Simulation summary

Formula & Space group & Method & Length of lattice vector a [Å] & Lattice parameter b [Å] & Unit-cell edge length c [Å] & Density [g/cm3] & ⟨d_NN⟩ [Å] & Average distance from Al to its 3 nearest neighbors [Å] & observed \\
\hline
SrAl & C2/m, #12 & DFT (r2SCAN) & 7.801 & 4.503 & 8.854 & 2.560 & 3.026 & 2.600 & SrAl (phase not stated): density 2.782 g/cm³ (X-ray density) \\